* stannite CuZn2GaS4, neutral Ga on the Cu site, 32 atoms per supercell: DFT-PBEsol mean radial shift ⟨Δr⟩ of the defect's first neighbours (negative if inward) 0.127 Å, greatest distance moved by any host atom 0.324 Å
* Al2AsP (space group P-4m2, #115): AM05 (remark: doubtful: it includes the strain energy of another functional's geometry) energy of mixing ΔE_mix (reference states: AlP and AlAs, both in space group F-43m) 7.005 meV per atom
* FeCoPt2 (space group Pmmm, #47): EAM (force field) (remark: without LO-TO splitting) highest Γ-point phonon frequency 240 1/cm
* (11-20) InAlAsSb surface (space group R3m, #160), 8.6 Å thick: MACE-MPA-0 (machine-learned potential) specific surface energy 0.34 J/m²
* (100) alpha-CuV2O6 surface, 6.7 Å thick: vdW-DF-C09 work function 6.20 eV
* YSc5In2N8 (space group R3m, #160): HSE03 calculated largest energy gap near the Fermi level 1.497 eV, calculated HOMO-LUMO energy gap ΔEHL 1.497 eV
* 2H-SiC (space group P63mc), (10-10) surface, 10.7 Å film, hydrogen-capped: HSE06@PBE calculated band-gap energy 3.75 eV [experiment: bulk SiC (2H, P63mc): band gap = 3.2 eV]
* 1T-SnSe2 (space group P-3m1, #164), 2D sheet, 2-layer: PBEsol+D3(BJ) ionization potential (IP) 6.00 eV
* cubic CsO4Cl (space group F-43m), (001) surface, 16.2 Å film: PBE0@PBE calculated band-gap energy 8.08 eV
* Y2O3 (space group R-3c, #167), substitutional Ti impurity at the Y site, substitution level 1/12: DFT-PBE total spin moment per cell 1 μ_B, highest spin moment of any atom 0.776 μ_B
* WTiO4 (space group Imm2, #44): DFT-PBE average DOS within approximately ±0.2 eV of the Fermi level 0.401 states/eV per atom, spin polarization around the Fermi energy 33.94 %, highest spin moment of any atom 0.830 μ_B
* FeB-type TiSi (space group Pnma), (010) surface, 5.4 Å film: DFT-PBE average DOS within approximately ±0.2 eV of the Fermi level 0.592 states/eV per atom
* (100) Ru5Ni surface (space group Pmn21, #31), 6.8 Å thick: r2SCAN+rVV10 (remark: doubtful: it includes the strain energy of another functional's geometry) specific surface energy 3.63 J/m²
* (11-20) Au3AgIn surface (space group P3m1, #156), 9.2 Å thick: DFT-r2SCAN (remark: doubtful: it includes the strain energy of another functional's geometry) specific surface energy 0.76 J/m²
* MnFePdNi5 (space group P4/mmm, #123): PET-OMat-S (machine-learned potential) volume per atom 11.8 Å3/atom
* (11-20) In2GaN3 surface (space group P3m1, #156), 5.1 Å thick: DFT-PBEsol CBM depth below vacuum 4.58 eV